Relaxed structures from a DFT study of Nb on Ge's site in Ge4SeS3 (P-1)

They can include metastable forms and reference structures, such as a clean host or a free molecule. Learned potentials proposed many of the starting structures, and made any amorphous part.

A periodic cell (Ge71NbS54Se18, charge +1, atomic moments summing to 1.4 μB), relaxed in r2SCAN+rVV10:
144
Lattice="6.8548 8.5378 -10.6638 6.9353 8.5062 10.6651 10.3842 -8.4173 -10.6642" pbc="T T T"
Se 17.802 0.805 -17.566
Ge 14.55 1.165 -17.387
Ge 13.082 4.735 -14.646
Ge 18.829 4.761 -14.626
Ge 14.36 -0.926 -14.517
Ge 16.518 1.694 -14.482
Se 13.21 2.218 -14.419
S 15.458 5.055 -14.323
S 21.204 5.145 -14.346
S 16.662 -0.631 -13.821
S 10.295 2.239 -12.257
S 12.575 5.056 -12.281
S 18.348 5.086 -12.263
S 11.453 -3.409 -12.235
S 13.685 -0.545 -12.224
S 16.037 2.247 -12.162
Ge 11.31 -0.982 -11.962
Ge 10.186 4.661 -11.986
Ge 15.962 4.695 -11.953
Ge 13.63 1.872 -11.931
Ge 12.514 7.468 -11.934
Ge 18.293 7.506 -11.911
Ge 15.05 -1.49 -9.472
Ge 10.472 -7.351 -9.403
Ge 12.817 -4.54 -9.391
Ge 9.29 -1.678 -9.442
Ge 17.234 1.128 -9.371
Ge 11.585 1.157 -9.364
Ge 8.125 3.972 -9.406
Ge 13.861 4.026 -9.422
Ge 19.712 4.001 -9.44
Ge 10.441 6.781 -9.357
Ge 16.2 6.82 -9.39
Ge 22.003 6.845 -9.359
S 12.759 -2.072 -9.161
S 17.307 3.488 -9.153
S 10.429 -4.925 -9.068
S 9.21 0.738 -9.054
S 11.494 3.575 -9.084
S 8.055 6.387 -9.06
S 13.814 6.441 -9.062
S 19.612 6.423 -9.082
S 10.319 9.201 -9.082
S 16.118 9.231 -9.095
S 21.886 9.266 -9.09
S 14.898 0.856 -8.984
S 7.555 -4.962 -7.016
Se 9.814 -2.087 -6.959
S 6.346 0.698 -7.02
S 12.092 0.729 -6.993
S 5.194 6.347 -6.991
S 16.764 6.35 -7.046
S 10.952 6.381 -6.995
Se 8.591 3.588 -6.912
Se 20.145 3.628 -6.942
Se 14.355 3.657 -6.922
Se 13.181 9.287 -6.937
Se 18.97 9.272 -6.938
Ge 9.928 -4.615 -6.707
Ge 6.491 -1.708 -6.745
Ge 12.315 -1.677 -6.749
Ge 8.712 1.058 -6.688
Ge 5.345 3.945 -6.713
Ge 11.101 3.978 -6.713
Ge 16.882 3.955 -6.741
Ge 7.569 6.694 -6.699
Ge 19.126 6.744 -6.718
Ge 13.32 6.76 -6.691
Ge 9.933 9.613 -6.712
Ge 15.69 9.684 -6.737
Ge 14.426 1.148 -6.586
Ge 8.454 -1.074 -3.958
Ge 5.037 1.86 -3.958
Ge 10.804 1.874 -3.97
Ge 16.576 1.929 -3.962
Ge 15.415 7.566 -3.986
Ge 17.632 10.335 -3.96
Ge 14.243 13.224 -3.986
Ge 14.192 -0.987 -3.944
Ge 13.034 4.661 -3.949
Ge 18.806 4.698 -3.928
Ge 9.591 7.564 -3.869
Ge 11.854 10.318 -3.947
Se 5.177 -0.668 -3.76
Se 16.712 -0.603 -3.781
Ge 7.247 4.663 -3.817
Se 14.368 10.7 -3.761
Se 10.955 -0.654 -3.738
S 13.174 2.252 -3.667
S 18.945 2.284 -3.667
Se 4.003 4.971 -3.678
Se 9.749 5.034 -3.693
Se 15.548 5.043 -3.742
S 17.782 7.929 -3.662
Se 8.609 10.651 -3.696
S 16.614 13.577 -3.682
S 7.398 2.241 -3.641
S 11.972 7.916 -3.643
S 2.258 -0.658 -1.606
S 8.039 -0.649 -1.588
S 13.814 -0.586 -1.581
S 4.524 2.144 -1.591
S 10.324 2.188 -1.603
S 16.089 2.228 -1.603
S 12.642 5.064 -1.58
S 14.915 7.894 -1.628
S 11.49 10.751 -1.578
S 13.747 13.546 -1.625
S 9.205 7.901 -1.476
S 6.839 4.979 -1.413
Ge 2.137 1.752 -1.316
Ge 7.938 1.766 -1.297
Ge 13.704 1.834 -1.303
Ge 16.021 4.649 -1.252
Ge 12.54 7.49 -1.299
Ge 14.856 10.313 -1.274
Ge 11.364 13.165 -1.325
Ge 13.677 15.959 -1.288
Ge 4.458 4.542 -1.19
Ge 10.284 4.603 -1.229
Ge 9.135 10.309 -1.215
Nb 6.893 7.363 -0.728
Ge 10.537 6.848 1.134
Ge 5.834 1.083 1.231
Ge 11.644 1.122 1.242
Ge 8.152 3.869 1.202
Ge 13.975 3.951 1.296
Ge 12.811 9.643 1.286
S 8.097 6.374 1.388
S 5.782 3.51 1.574
S 11.585 3.543 1.581
S 13.864 6.381 1.561
S 10.418 9.239 1.572
S 12.683 12.055 1.584
S 7.529 9.132 3.54
S 2.946 3.49 3.637
S 8.692 3.551 3.575
Se 5.189 6.388 3.594
Se 10.917 6.412 3.643
Ge 7.672 6.756 3.817
Ge 5.311 3.846 3.932
Ge 11.059 3.895 3.925
Ge 9.917 9.525 3.926
Ge 9.606 7.441 6.697

A periodic cell (Ge31NbS24Se8, charge +1, atomic moments summing to 1.4 μB), relaxed in r2SCAN+rVV10 with forces of up to 0.14 eV/Å left:
64
Lattice="2.3529 -11.3034 -0.0003 -11.5463 -0.0593 -0.0006 -3.515 2.8268 -10.6645" pbc="T T T"
Ge -6.845 -7.271 -9.476
Ge -4.68 -4.647 -9.464
Ge -13.738 -1.876 -9.46
Ge -8.049 -1.781 -9.465
Ge -5.692 0.937 -9.464
Ge -12.554 -7.452 -9.449
Ge -10.302 -4.621 -9.375
Ge -11.403 0.998 -9.417
S -3.432 -7.885 -9.196
S -9.167 -7.85 -9.172
S -4.599 -2.263 -9.182
S -12.681 -5.052 -9.062
S -10.418 -2.204 -9.097
S -13.804 0.569 -9.148
S -8.086 0.637 -9.115
S -7.012 -4.931 -9.04
S -4.032 -5.044 -7.179
Se -6.351 -7.777 -7.056
S -5.118 0.591 -7.108
Se -0.548 -7.819 -6.968
S -9.805 -5.045 -7.011
Se -7.534 -2.108 -6.959
S -10.918 0.626 -7.04
Se -1.761 -2.133 -6.944
Ge -9.578 -7.448 -6.765
Ge -3.872 -7.395 -6.754
Ge -5 -1.814 -6.784
Ge -2.742 0.951 -6.798
Ge -1.659 -4.664 -6.717
Ge -10.784 -1.781 -6.729
Ge -8.541 0.992 -6.749
Ge -7.452 -4.618 -6.63
Ge -7.753 -6.732 -3.964
Ge -11.123 -3.901 -3.978
Ge -5.337 -3.821 -3.993
Ge -8.851 -1.072 -3.967
Ge -9.927 -9.564 -3.917
Ge -3.09 -1.057 -3.918
Ge -3.967 -9.495 -3.837
Ge -1.92 -6.884 -3.817
Se -5.227 -6.359 -3.819
S -7.569 -9.138 -3.681
Se -10.972 -6.436 -3.709
S -8.736 -3.489 -3.702
S -2.953 -3.477 -3.694
Se -12.107 -0.766 -3.723
Se -6.323 -0.713 -3.72
S -1.706 -9.18 -3.077
S -4.69 -9.115 -1.569
S -8.076 -6.285 -1.596
S -2.392 -6.248 -1.553
S -5.809 -3.524 -1.622
S -0.029 -3.509 -1.61
S -9.23 -0.677 -1.598
S 1.231 -9.075 -1.491
S -3.448 -0.77 -1.5
Ge -7.039 -9.556 -1.311
Ge -4.776 -6.675 -1.315
Ge -8.2 -3.869 -1.346
Ge -2.454 -3.838 -1.336
Ge -10.432 -6.689 -1.222
Ge -11.583 -1.165 -1.234
Ge -5.836 -1.126 -1.236
Nb -0.952 -9.712 -0.679

A periodic cell (Ge31NbS24Se8, charge +2, atomic moments summing to 0.7 μB), relaxed in r2SCAN+rVV10 with forces of up to 0.15 eV/Å left:
64
Lattice="2.3529 -11.3034 -0.0003 -11.5463 -0.0593 -0.0006 -3.515 2.8268 -10.6645" pbc="T T T"
Ge -12.696 -7.296 -9.696
Ge -5.854 1.054 -9.608
S -3.564 -7.743 -9.37
Ge -6.846 -7.259 -9.372
Ge -10.332 -4.581 -9.368
Ge -13.724 -1.9 -9.424
Ge -8.103 -1.778 -9.449
Ge -11.402 0.947 -9.375
Ge -4.733 -4.672 -9.337
S -9.122 -7.852 -9.186
S -4.618 -2.33 -9.171
S -12.741 -4.959 -9.088
S -10.466 -2.181 -9.069
S -13.815 0.551 -9.142
S -8.176 0.653 -9.11
S -7.05 -4.93 -8.931
Se -0.614 -7.801 -7.176
S -5.188 0.646 -7.242
S -4.028 -5.054 -7.114
Se -6.347 -7.794 -6.997
S -9.887 -5.005 -6.996
S -10.954 0.631 -6.988
Ge -3.848 -7.434 -6.896
Se -7.583 -2.086 -6.935
Se -1.795 -2.135 -6.893
Ge -9.685 -7.414 -6.783
Ge -5.069 -1.723 -6.778
Ge -2.829 1 -6.837
Ge -1.632 -4.658 -6.712
Ge -10.824 -1.774 -6.683
Ge -8.57 0.963 -6.721
Ge -7.549 -4.588 -6.507
Ge -3.955 -9.575 -3.963
Ge -1.808 -6.915 -3.955
Ge -11.136 -3.882 -3.984
Ge -8.9 -1.1 -3.974
Ge -7.639 -6.844 -3.884
Ge -5.25 -3.923 -3.911
Ge -9.909 -9.544 -3.797
Se -10.898 -6.415 -3.787
Ge -3.098 -1.133 -3.799
Se -6.37 -0.782 -3.774
Se -5.117 -6.454 -3.722
S -8.756 -3.512 -3.697
Se -12.163 -0.753 -3.615
S -7.504 -9.215 -3.474
S -2.897 -3.556 -3.498
S -1.597 -9.287 -3.437
S -8.069 -6.322 -1.563
S -5.833 -3.55 -1.587
S 0.027 -3.529 -1.562
S -9.223 -0.76 -1.556
S -4.302 -9.252 -1.547
S -2.154 -6.604 -1.532
S 0.984 -9.016 -1.438
S -3.646 -0.592 -1.432
Ge -4.565 -6.843 -1.255
Ge -10.448 -6.653 -1.266
Ge -8.211 -3.916 -1.329
Ge -5.992 -1.158 -1.263
Ge -2.282 -4.028 -1.158
Ge -6.855 -9.709 -1.129
Ge -11.582 -1.184 -1.146
Nb -1.431 -9.455 -0.892

A periodic cell (Ge71NbS54Se18, charge +2, atomic moments summing to 0.7 μB), relaxed in r2SCAN+rVV10:
144
Lattice="6.8548 8.5378 -10.6638 6.9353 8.5062 10.6651 10.3842 -8.4173 -10.6642" pbc="T T T"
Ge 14.577 1.159 -17.387
Ge 14.417 -0.97 -14.602
Ge 16.588 1.731 -14.586
Ge 13.168 4.669 -14.599
Ge 18.889 4.772 -14.646
Se 13.31 2.147 -14.35
S 15.545 4.984 -14.262
S 21.256 5.148 -14.347
S 12.627 5.031 -12.254
S 18.431 5.081 -12.26
S 11.512 -3.494 -12.223
S 14.073 -0.663 -12.184
S 16.206 2.036 -12.163
S 10.353 2.217 -12.209
Ge 10.238 4.641 -11.985
Ge 13.81 1.751 -11.878
Ge 16.104 4.601 -11.898
Ge 12.542 7.441 -11.943
Ge 18.336 7.509 -11.896
Ge 11.526 -1.12 -11.845
Ge 9.327 -1.654 -9.467
Ge 10.505 -7.366 -9.401
Ge 12.88 -4.588 -9.378
Ge 15.12 -1.488 -9.378
Ge 17.262 1.125 -9.354
Ge 8.167 3.969 -9.394
Ge 13.887 4.014 -9.395
Ge 19.76 3.992 -9.434
Ge 16.213 6.812 -9.393
Ge 22.043 6.843 -9.355
Ge 11.629 1.162 -9.333
Ge 10.476 6.765 -9.338
S 12.849 -2.092 -9.159
S 17.339 3.479 -9.158
S 10.48 -4.937 -9.067
S 11.526 3.574 -9.062
S 8.093 6.38 -9.05
S 19.65 6.417 -9.083
S 10.345 9.184 -9.076
S 16.146 9.218 -9.115
S 21.914 9.264 -9.085
S 9.25 0.745 -9.038
S 13.837 6.431 -9.048
S 14.94 0.845 -8.922
S 16.8 6.341 -7.054
S 7.589 -4.972 -7.019
Se 9.851 -2.098 -6.99
S 6.36 0.688 -7.038
S 12.113 0.721 -6.956
S 5.231 6.337 -6.981
S 10.989 6.373 -6.968
Se 8.624 3.572 -6.897
Se 14.379 3.662 -6.892
Se 7.452 9.212 -6.892
Se 13.205 9.291 -6.939
Se 18.998 9.266 -6.924
Ge 6.492 -1.72 -6.791
Ge 15.715 9.717 -6.766
Ge 9.961 -4.624 -6.717
Ge 12.34 -1.681 -6.728
Ge 8.724 1.043 -6.67
Ge 5.378 3.933 -6.713
Ge 11.133 3.97 -6.687
Ge 16.909 3.953 -6.734
Ge 7.603 6.686 -6.693
Ge 19.164 6.737 -6.727
Ge 13.355 6.761 -6.676
Ge 9.969 9.591 -6.704
Ge 14.436 1.161 -6.511
Ge 5.066 1.835 -3.963
Ge 10.829 1.872 -3.97
Ge 16.604 1.903 -3.96
Ge 18.822 4.667 -3.953
Ge 14.306 13.183 -3.989
Ge 8.512 -1.143 -3.936
Ge 14.237 -0.987 -3.933
Ge 7.266 4.671 -3.852
Ge 13.064 4.668 -3.935
Ge 15.57 7.536 -3.931
Ge 9.613 7.552 -3.85
Ge 11.904 10.3 -3.923
Ge 17.739 10.265 -3.888
Se 5.225 -0.698 -3.771
Se 10.996 -0.659 -3.725
S 13.198 2.256 -3.663
S 18.97 2.257 -3.681
Se 4.024 4.931 -3.73
Se 15.596 5.018 -3.72
Se 8.674 10.663 -3.727
Se 14.424 10.664 -3.744
S 16.675 13.536 -3.688
S 7.417 2.261 -3.611
Se 9.761 5.043 -3.643
S 11.986 7.904 -3.575
S 17.953 7.865 -3.54
S 6.391 7.769 -3.415
S 2.301 -0.694 -1.615
S 8.068 -0.669 -1.581
S 13.849 -0.592 -1.57
S 4.544 2.126 -1.6
S 10.356 2.167 -1.595
S 16.116 2.204 -1.595
S 12.681 5.036 -1.559
S 14.982 7.876 -1.597
S 11.506 10.747 -1.564
S 13.801 13.523 -1.631
S 6.726 5.131 -1.463
S 9.022 7.965 -1.456
Ge 2.164 1.71 -1.331
Ge 7.975 1.749 -1.28
Ge 13.732 1.822 -1.298
Ge 14.916 10.301 -1.253
Ge 11.424 13.164 -1.324
Ge 13.724 15.932 -1.291
Ge 4.392 4.518 -1.232
Ge 10.323 4.573 -1.182
Ge 16.052 4.613 -1.23
Ge 12.608 7.455 -1.248
Ge 9.138 10.387 -1.224
Nb 6.636 7.531 -0.916
Ge 10.447 6.913 1.021
Ge 8.115 3.926 1.128
Ge 5.852 1.07 1.226
Ge 11.681 1.104 1.252
Ge 14.02 3.93 1.287
S 8 6.447 1.308
Ge 12.835 9.656 1.268
S 13.912 6.374 1.52
S 5.775 3.51 1.551
S 11.628 3.527 1.555
S 10.428 9.28 1.55
S 12.721 12.063 1.582
S 8.704 3.579 3.502
Se 10.922 6.412 3.538
S 7.569 9.123 3.54
Se 5.24 6.364 3.641
S 2.987 3.466 3.651
Se 9.792 12.037 3.726
Ge 7.737 6.737 3.755
Ge 5.36 3.805 3.924
Ge 11.062 3.912 3.881
Ge 9.954 9.514 3.918
Ge 9.656 7.398 6.688
Se 6.365 7.798 6.889

A periodic cell (Ge31NbS24Se8, charge +3), relaxed in HSE06:
64
Lattice="2.3529 -11.3034 -0.0003 -11.5463 -0.0593 -0.0006 -3.515 2.8268 -10.6645" pbc="T T T"
Ge -1.186 -7.153 -9.744
Ge -5.79 1.05 -9.511
S -3.555 -7.735 -9.384
Ge -6.814 -7.261 -9.353
Ge -10.338 -4.557 -9.376
Ge -4.741 -4.637 -9.392
Ge -8.087 -1.778 -9.436
Ge -2.208 -1.822 -9.425
Ge -11.398 0.936 -9.384
S -9.077 -7.863 -9.214
S -4.635 -2.291 -9.165
S -13.81 0.558 -9.159
S -12.755 -4.91 -9.101
S -10.451 -2.166 -9.073
S -8.135 0.647 -9.126
S -7.05 -4.937 -8.968
Se -0.599 -7.769 -7.295
S -4.044 -5.03 -7.168
S -5.176 0.66 -7.19
Se -6.312 -7.801 -7.007
S -9.883 -5.001 -7.026
S -10.941 0.631 -7.024
Ge -3.823 -7.399 -6.906
Se -7.57 -2.096 -6.932
Se -1.797 -2.107 -6.907
Ge -2.812 1.046 -6.876
Ge -9.682 -7.398 -6.829
Ge -5.051 -1.735 -6.783
Ge -8.566 0.943 -6.761
Ge -1.67 -4.638 -6.736
Ge -10.823 -1.767 -6.704
Ge -7.544 -4.611 -6.554
Ge -11.098 -3.858 -3.992
Ge -8.87 -1.109 -3.991
Ge -3.85 -9.564 -3.852
Ge -7.656 -6.869 -3.874
Ge -1.801 -6.854 -3.947
Ge -5.297 -3.934 -3.944
Ge -3.069 -1.12 -3.948
Ge -9.94 -9.528 -3.755
Se -10.894 -6.408 -3.798
Se -5.127 -6.483 -3.716
S -8.733 -3.507 -3.692
Se -6.327 -0.782 -3.74
S -2.926 -3.501 -3.63
Se -12.173 -0.732 -3.593
S -1.492 -9.266 -3.404
S -7.563 -9.228 -3.377
S -8.109 -6.328 -1.565
S -2.186 -6.303 -1.606
S -5.831 -3.581 -1.6
S 0.015 -3.521 -1.59
S -9.223 -0.77 -1.558
S -3.662 -0.604 -1.474
S -3.96 -9.208 -1.445
S 0.871 -8.981 -1.389
Ge -4.51 -6.785 -1.256
Ge -10.488 -6.571 -1.277
Ge -8.217 -3.935 -1.329
Ge -2.349 -3.903 -1.292
Ge -6.091 -1.221 -1.25
Ge -6.89 -9.756 -1.067
Ge -11.561 -1.216 -1.118
Nb -1.439 -9.668 -0.962

A periodic cell (Ge31NbS24Se8, charge +2, net moment 1 μB), relaxed in HSE06:
64
Lattice="2.3529 -11.3034 -0.0003 -11.5463 -0.0593 -0.0006 -3.515 2.8268 -10.6645" pbc="T T T"
Ge -1.172 -7.194 -9.721
Ge -5.832 1.065 -9.573
S -3.572 -7.72 -9.39
Ge -6.838 -7.247 -9.381
Ge -4.749 -4.651 -9.368
Ge -10.338 -4.559 -9.378
Ge -13.735 -1.879 -9.435
Ge -8.098 -1.773 -9.439
Ge -11.397 0.945 -9.392
S -9.096 -7.853 -9.203
S -4.624 -2.314 -9.177
S -13.807 0.561 -9.156
S -12.742 -4.925 -9.103
S -10.461 -2.166 -9.072
S -8.16 0.651 -9.119
S -7.06 -4.921 -8.954
Se -0.615 -7.777 -7.217
S -4.037 -5.039 -7.161
S -5.181 0.663 -7.231
Se -6.333 -7.789 -7.027
S -9.893 -4.995 -7.018
S -10.949 0.638 -7.016
Ge -3.841 -7.409 -6.922
Se -7.58 -2.081 -6.933
Se -1.798 -2.112 -6.913
Ge -2.818 1.026 -6.865
Ge -9.69 -7.397 -6.807
Ge -5.059 -1.718 -6.789
Ge -8.573 0.962 -6.751
Ge -1.654 -4.637 -6.743
Ge -10.829 -1.76 -6.696
Ge -7.559 -4.588 -6.542
Ge -11.109 -3.875 -3.98
Ge -8.869 -1.103 -3.976
Ge -3.905 -9.56 -3.93
Ge -7.639 -6.856 -3.882
Ge -1.801 -6.896 -3.945
Ge -5.266 -3.911 -3.918
Ge -9.898 -9.535 -3.778
Se -10.897 -6.413 -3.783
Ge -3.086 -1.094 -3.827
Se -6.34 -0.772 -3.76
Se -5.12 -6.449 -3.733
S -8.737 -3.509 -3.692
S -2.903 -3.518 -3.554
Se -12.142 -0.751 -3.64
S -1.563 -9.263 -3.385
S -7.499 -9.218 -3.437
S -2.175 -6.473 -1.563
S -8.083 -6.326 -1.57
S -5.823 -3.549 -1.595
S 0.021 -3.519 -1.583
S -9.206 -0.768 -1.565
S -4.198 -9.226 -1.529
S 0.965 -9.021 -1.432
S -3.633 -0.593 -1.44
Ge -4.554 -6.817 -1.269
Ge -10.463 -6.657 -1.265
Ge -8.202 -3.923 -1.335
Ge -5.974 -1.157 -1.257
Ge -2.315 -3.983 -1.237
Ge -11.571 -1.183 -1.179
Ge -6.807 -9.727 -1.121
Nb -1.44 -9.503 -0.886

A periodic cell (Ge31NbS24Se8, charge +1, net moment 2 μB), relaxed in HSE06:
64
Lattice="2.3529 -11.3034 -0.0003 -11.5463 -0.0593 -0.0006 -3.515 2.8268 -10.6645" pbc="T T T"
Ge -12.593 -7.391 -9.561
Ge -6.884 -7.237 -9.486
Ge -5.795 1.025 -9.55
Ge -4.708 -4.665 -9.353
Ge -10.3 -4.594 -9.378
Ge -13.725 -1.877 -9.439
Ge -8.084 -1.77 -9.447
Ge -11.428 0.994 -9.41
S -3.479 -7.782 -9.319
S -9.159 -7.834 -9.172
S -4.598 -2.324 -9.168
S -12.68 -5.011 -9.091
S -10.443 -2.19 -9.079
S -13.819 0.559 -9.132
S -8.145 0.653 -9.117
S -7.042 -4.898 -8.982
S -5.172 0.646 -7.189
Se -6.365 -7.769 -7.09
S -4.014 -5.048 -7.142
Se -0.585 -7.806 -7.047
S -9.843 -5.014 -7.015
S -10.951 0.633 -7.044
Ge -3.873 -7.421 -6.877
Se -7.566 -2.075 -6.941
Se -1.773 -2.141 -6.925
Ge -9.629 -7.423 -6.774
Ge -5.05 -1.729 -6.768
Ge -8.584 0.998 -6.756
Ge -2.806 0.976 -6.813
Ge -1.62 -4.665 -6.744
Ge -10.809 -1.765 -6.71
Ge -7.506 -4.587 -6.586
Ge -7.682 -6.752 -3.956
Ge -11.109 -3.895 -3.96
Ge -8.869 -1.092 -3.955
Ge -9.984 -9.511 -3.886
Ge -3.996 -9.527 -3.901
Ge -1.833 -6.966 -3.864
Ge -5.249 -3.848 -3.933
Se -5.15 -6.375 -3.796
Ge -3.081 -1.118 -3.791
S -7.595 -9.147 -3.663
Se -10.91 -6.434 -3.749
S -8.733 -3.498 -3.68
Se -12.139 -0.748 -3.698
Se -6.349 -0.734 -3.718
S -2.886 -3.547 -3.545
S -1.692 -9.286 -3.23
S -4.694 -9.148 -1.621
S -8.035 -6.309 -1.602
S -5.808 -3.512 -1.597
S 0.023 -3.518 -1.581
S -9.256 -0.676 -1.595
S 1.195 -9.072 -1.505
S -2.251 -6.509 -1.513
S -3.499 -0.675 -1.404
Ge -7.057 -9.557 -1.327
Ge -4.691 -6.757 -1.316
Ge -10.399 -6.742 -1.261
Ge -8.182 -3.903 -1.337
Ge -2.319 -4.013 -1.219
Ge -11.598 -1.154 -1.238
Ge -5.872 -1.109 -1.222
Nb -1.136 -9.54 -0.768

A periodic cell (Ge31NbS24Se8, net moment 3 μB), relaxed in HSE06:
64
Lattice="2.3529 -11.3034 -0.0003 -11.5463 -0.0593 -0.0006 -3.515 2.8268 -10.6645" pbc="T T T"
Ge -12.542 -7.449 -9.513
Ge -6.816 -7.24 -9.499
Ge -4.698 -4.668 -9.454
Ge -13.751 -1.87 -9.464
Ge -8.055 -1.774 -9.453
Ge -5.69 0.946 -9.466
Ge -10.293 -4.619 -9.379
Ge -11.398 0.991 -9.424
S -9.104 -7.854 -9.169
S -3.391 -7.885 -9.201
S -4.606 -2.297 -9.172
S -12.666 -5.047 -9.084
S -10.42 -2.204 -9.086
S -13.799 0.568 -9.139
S -8.082 0.638 -9.107
S -7.036 -4.908 -9.013
S -4.015 -5.05 -7.191
Se -6.323 -7.776 -7.089
S -10.919 0.625 -7.059
S -5.112 0.593 -7.117
Se -0.526 -7.825 -7.012
S -9.816 -5.039 -7.018
Se -7.544 -2.1 -6.952
Se -1.765 -2.142 -6.955
Ge -9.574 -7.445 -6.77
Ge -3.839 -7.409 -6.801
Ge -5.008 -1.801 -6.777
Ge -8.55 0.993 -6.757
Ge -2.736 0.95 -6.798
Ge -1.648 -4.673 -6.748
Ge -10.797 -1.776 -6.724
Ge -7.474 -4.613 -6.624
Ge -7.747 -6.739 -3.958
Ge -11.133 -3.907 -3.952
Ge -5.344 -3.828 -3.974
Ge -10.008 -9.508 -3.855
Ge -8.857 -1.078 -3.948
Ge -3.123 -1.046 -3.868
Ge -3.964 -9.474 -3.839
Ge -1.915 -6.915 -3.816
Se -5.224 -6.358 -3.816
S -7.619 -9.127 -3.674
Se -10.964 -6.44 -3.702
S -8.755 -3.494 -3.678
S -2.975 -3.469 -3.676
Se -12.146 -0.743 -3.739
Se -6.335 -0.71 -3.709
S -1.735 -9.171 -3.064
S -4.734 -9.105 -1.601
S -8.076 -6.308 -1.601
S -2.395 -6.244 -1.565
S -5.828 -3.539 -1.616
S -0.056 -3.483 -1.61
S -9.276 -0.661 -1.607
S 1.245 -9.133 -1.474
S -3.456 -0.794 -1.483
Ge -7.085 -9.533 -1.334
Ge -4.771 -6.683 -1.332
Ge -8.207 -3.905 -1.343
Ge -2.474 -3.841 -1.338
Ge -11.632 -1.132 -1.282
Ge -10.435 -6.815 -1.229
Ge -5.807 -1.125 -1.241
Nb -1.043 -9.734 -0.593

A periodic cell (Ge31NbS24Se8, charge -1, net moment 2 μB), relaxed in HSE06:
64
Lattice="2.3529 -11.3034 -0.0003 -11.5463 -0.0593 -0.0006 -3.515 2.8268 -10.6645" pbc="T T T"
Ge -6.625 -7.148 -9.577
Ge -4.726 -4.862 -9.542
Ge -2.303 -1.775 -9.46
Ge -12.48 -7.5 -9.448
Ge -10.267 -4.648 -9.363
Ge -8.028 -1.792 -9.437
Ge -5.635 0.891 -9.422
Ge -11.459 1.085 -9.429
S -3.341 -7.932 -9.197
S -4.649 -2.222 -9.167
S -9.181 -7.833 -9.14
S -12.648 -5.079 -9.092
S -7.081 -4.868 -9.072
S -10.401 -2.223 -9.099
S -13.852 0.605 -9.117
S -8.055 0.628 -9.124
S -4.037 -5.093 -7.264
Se -6.311 -7.76 -7.153
S -10.924 0.626 -7.081
S -5.141 0.607 -7.062
S -9.817 -5.047 -7.004
Se -1.779 -2.144 -6.963
Se -0.567 -7.812 -6.94
Se -7.551 -2.104 -6.94
Ge -9.586 -7.473 -6.792
Ge -3.828 -7.437 -6.813
Ge -1.683 -4.681 -6.785
Ge -10.801 -1.776 -6.757
Ge -4.998 -1.811 -6.822
Ge -8.559 1.013 -6.797
Ge -2.765 0.96 -6.772
Ge -7.464 -4.629 -6.677
Ge -7.75 -6.725 -3.954
Ge -5.359 -3.817 -3.972
Ge -9.998 -9.495 -3.858
Ge -11.127 -3.912 -3.946
Ge -8.848 -1.079 -3.941
Ge -3.129 -1.039 -3.872
Ge -3.953 -9.469 -3.822
Ge -1.912 -6.915 -3.801
Se -5.226 -6.35 -3.832
S -7.612 -9.116 -3.676
Se -10.966 -6.437 -3.673
S -8.752 -3.493 -3.666
S -2.985 -3.458 -3.682
Se -12.146 -0.734 -3.74
Se -6.333 -0.704 -3.682
S -1.721 -9.169 -3.032
S -4.735 -9.086 -1.597
S -8.051 -6.313 -1.596
S -2.415 -6.225 -1.565
S -5.82 -3.548 -1.617
S -0.068 -3.47 -1.608
S -9.279 -0.657 -1.603
S 1.269 -9.136 -1.474
S -3.448 -0.799 -1.482
Ge -7.084 -9.524 -1.321
Ge -4.79 -6.66 -1.337
Ge -8.194 -3.916 -1.321
Ge -2.488 -3.825 -1.331
Ge -11.641 -1.118 -1.28
Ge -10.431 -6.837 -1.178
Ge -5.791 -1.121 -1.196
Nb -0.996 -9.76 -0.576

A periodic cell (Ge31NbS24Se8, charge -2, net moment 1 μB), relaxed in HSE06:
64
Lattice="2.3529 -11.3034 -0.0003 -11.5463 -0.0593 -0.0006 -3.515 2.8268 -10.6645" pbc="T T T"
Ge -6.534 -7.065 -9.7
Ge -4.735 -5.021 -9.669
Ge -12.459 -7.53 -9.443
Ge -8.01 -1.793 -9.433
Ge -2.322 -1.765 -9.444
Ge -5.597 0.855 -9.41
Ge -11.484 1.116 -9.418
S -3.306 -7.986 -9.254
Ge -10.254 -4.663 -9.348
S -4.63 -2.166 -9.164
S -9.246 -7.837 -9.131
S -12.625 -5.09 -9.088
S -7.057 -4.862 -9.067
S -10.386 -2.23 -9.1
S -13.865 0.618 -9.105
S -8.036 0.611 -9.122
S -4.028 -5.127 -7.314
Se -6.298 -7.759 -7.207
S -10.919 0.627 -7.083
S -9.799 -5.057 -6.993
Se -1.764 -2.148 -6.959
S -5.137 0.609 -7.044
Se -0.588 -7.808 -6.926
Se -7.52 -2.123 -6.947
Ge -9.597 -7.489 -6.807
Ge -3.829 -7.452 -6.85
Ge -1.708 -4.701 -6.791
Ge -10.784 -1.774 -6.768
Ge -4.959 -1.819 -6.847
Ge -8.553 1.043 -6.805
Ge -2.77 0.965 -6.761
Ge -7.434 -4.655 -6.681
Ge -7.761 -6.712 -3.962
Ge -11.157 -3.891 -3.959
Ge -5.381 -3.815 -3.993
Ge -8.861 -1.071 -3.963
Ge -3.17 -1.024 -3.906
Ge -10.028 -9.464 -3.849
Ge -3.932 -9.462 -3.83
Ge -1.935 -6.919 -3.797
Se -5.239 -6.346 -3.825
S -7.633 -9.106 -3.695
Se -10.99 -6.414 -3.668
S -8.777 -3.484 -3.676
S -3.01 -3.439 -3.708
Se -12.184 -0.704 -3.747
Se -6.347 -0.704 -3.692
S -1.701 -9.184 -3.012
S -4.747 -9.084 -1.62
S -8.07 -6.293 -1.6
S -2.44 -6.193 -1.581
S -5.837 -3.549 -1.636
S -0.093 -3.447 -1.624
S -9.301 -0.636 -1.628
S 1.291 -9.104 -1.458
S -3.457 -0.836 -1.504
Ge -7.09 -9.503 -1.343
Ge -4.798 -6.651 -1.329
Ge -8.208 -3.902 -1.327
Ge -2.521 -3.793 -1.348
Ge -11.665 -1.095 -1.292
Ge -10.451 -6.806 -1.17
Ge -5.804 -1.115 -1.205
Nb -0.938 -9.813 -0.587
